## cadmium oxide (#225)
DFT-LDA results
electronic density of states near the Fermi level (within about 0.4 eV): 0.315 states/eV per atom